TaNbS5 (Immm) by DFT-r2SCAN → crystal density 4.182 g/cm³, average nearest-neighbor distance ⟨dNN⟩ 2.383 Å, lattice constant a 4.895 Å, b lattice parameter 9.496 Å, c-axis length 14.84 Å, average S-site bond length (first coordination sphere) 2.424 Å
PbSrNBr (R3m) by r²SCAN+rVV10 → formation energy per atom -1.1 eV per atom
intermetallic IrCo2AgAl4 (C2/m), C2/m configuration by MACE-MPA-0 (machine-learned potential) → bulk modulus B0 161 GPa
ordered BaSn0.75Ge2.25 (Cm), under uniaxial strain of -0.8% in the [001] direction by PET-OMat-S (machine-learned potential) → V/N 27 Å³ per atom
Sr3Ta2ZrO9 (strontium tantalum zirconium oxide) (P-3m1) by MACE-MPA-0 (machine-learned potential) → bulk modulus B0 166 GPa
FeTi2Si2 (iron titanium silicide) (C2/m), -1% (001) biaxial strain by DFT-r2SCAN → electronic density of states near the Fermi level (within about 0.2 eV) 0.489 states/eV per atom, strain energy 3.507 meV per atom, mean in-plane normal stress in the tension-positive convention -3.841 GPa
C10H12N2 (Cc), at 1.5 gigapascals by r²SCAN0 → calculated energy band gap 4.6 eV
Sc2Ga3 (Immm) by optPBE-vdW → electronic density of states near the Fermi level (within about 0.2 eV) 0.765 states/eV per atom
CdSnSeTe, sheet by DFT (LDA) (remark: doubtful) → electron affinity (EA) 4.6 eV
intermetallic CoPd2Zn (P4mm) by PBEsol+DMFT → max. long-lived d moment (PM state) 1.527 μB, maximum instantaneous local moment of a d shell 1.798 μB, mass enhancement m*/m 6.652
intermetallic La9Ru2Sn3 (P-3m1) by DFT-PBEsol → formation energy per atom -0.4 eV per atom
intermetallic ZrMnRh2 (P4/mmm) by DFT-r2SCAN → formation energy per atom -0.8 eV per atom
TiMoS2Te2 (P-6m2), +2.25% biaxial strain in the (0001) plane, other dimensions held by rev-vdW-DF2 → net magnetic moment μ 0.0 Bohr magnetons per atom
VTi2Si2C5 (P3m1) by DFT-HSE06 → formation energy per atom -0.1 eV per atom
TaC (tantalum carbide) (P63mc), fixed TaN cell by DFT-PBEsol → electronic density of states near the Fermi level (within about 0.2 eV) 0.745 states/eV per atom
Al8Ni2Rh4RuIr (Imm2) by DFT-PBEsol → formation energy per atom -0.9 eV per atom
FePtNi14 (Amm2), -0.75% biaxial strain in the (100) plane by DFT-PBEsol → electronic density of states near the Fermi level (within about 0.4 eV) 1.429 states/eV per atom, spin polarisation in the vicinity of the Fermi level -59.20 %, maximum local spin moment 2.734 μB, strain energy 1.687 meV per atom, mean in-plane normal stress in the tension-positive convention -3.593 GPa
MoCo3Si4 (R3), +1% biaxial strain in the (0001) plane, other dimensions held by DFT-r2SCAN → electronic density of states near the Fermi level (within about 0.2 eV) 0.705 states/eV per atom, strain energy 3.355 meV per atom, mean in-plane normal stress in the tension-positive convention 4.357 GPa
SnCdAg2Se3Te (Cm) by DFT-PBEsol (remark: without LO-TO splitting) → highest phonon wavenumber at q = 0 (without LO–TO splitting) 217 cm^-1
Ba3Ag2P4 (barium silver phosphide) (C2/m) by DFT-HSE06 (remark: without LO-TO splitting) → highest phonon wavenumber at q = 0 (without LO–TO splitting) 353 cm^-1
Ti2CoPd2Si4 (titanium cobalt palladium silicide) (P-3m1), under uniaxial strain of +0.8% in the [11-20] direction by r²SCAN+rVV10 → V/N 15 Å³ per atom
ZnCd3Ta2Pd18 (I4mm) by DFT-HSE06 → calculated energy band gap 0.0 eV
Lu6AsS4 (Cmcm) by HSEsol → electronic density of states near the Fermi level (within about 0.4 eV) 0.397 states/eV per atom
Ni4Ru3FeTi4Mg4 (P-43m) by PET-OMat-S (machine-learned potential) → longitudinal wave velocity of the polycrystalline aggregate 5.896 km s⁻¹, shear sound speed (polycrystalline) 3.183 km s⁻¹, Debye temperature from elastic wave velocities 439.6 K